{"compound": "low-density amorphous InGaZnO4 (4.75 g/cm³)", "system": "In atom (neighbours O at 2.00, 2.04, 2.06 and 2.32 Å; nearest metal Zn at 2.96 Å; 2.68 Å from the defect) at an O vacancy (charge +2; the missing O was bonded to 2 In and 1 Zn; nearest metals In at 2.5 Å, Zn at 2.6 Å, In at 2.7 Å, Ga at 3.3 Å and Ga at 3.6 Å)", "method": "HSE06 on r2SCAN geometries", "remark": "such values missed their lab check, which had only other elements; a learned potential made the glass; the structure isn't a minimum in HSE06; includes a lasting rearrangement of the glass", "¹¹⁵In nuclear quadrupole coupling constant (C_Q) [MHz]": 495, "EFG asymmetry parameter η": 0.69}